| formula | case | method | remark | change in the vacuum level from the unmodified surface, with potentials aligned deep in the slab [eV] |
|---|---|---|---|---|
| initially clean amorphous HfO2 after adsorption of 5.0 HF/nm² | 1.20 nm^2 surface supercell | RPBE//r2SCAN+rVV10 | a rebuilt layer, which a real surface needn't reach; one patch of a glass that a learned potential made | -0.02 |